| formula | space group | system | theory | result |
|---|---|---|---|---|
| MoInO2 | R-3m | - | DFT-r2SCAN | computed energy gap 0.00 eV |
| Sn₃CGe₂ | Imm2, no. 44 | pressurized to 6 GPa | DFT-PBEsol | average DOS within approximately ±0.2 eV of the Fermi level 0.087 states/eV per atom |
| carbon dioxide phase I | - | pressurized to 6 GPa | DFT (LDA) | m_e* 0.90 m0 |
| PbMgS₂ | P3m1, no. 156 | pressurized to 2 GPa | DFT-r2SCAN | m_e* 0.52 m0 |
| TiNb₂PtCu₆ | P4mm, no. 99 | - | PET-OMat-S (machine-learned potential) | second-order elastic constant C44 91.50 GPa; Hill-averaged Poisson ratio 0.356; polycrystalline P-wave velocity 4.670 km s⁻¹; shear sound speed (polycrystalline) 2.207 km s⁻¹; Θ_D (elastic) 306.9 K |
| OsTlBr₆ | R3̄m, no. 166 | [112̄0] axis strained uniaxially by +1.5% | DFT-HSE06 | largest single-site spin moment (m_max) 2.119 Bohr magnetons |
| C₂H₆Cl₅SeTa | Cmc2₁, no. 36 | pressurized to 0.5 GPa | HSE06+D3 | largest H–ligand distance in the first coordination shell 1.087 Å; (V − V_0)/V_0 -5.474 % |
| Ru2RhNi2Ga5 | R-3m | +0.5% uniaxial strain along [0001] | DFT-r2SCAN | computed energy gap 0.00 eV |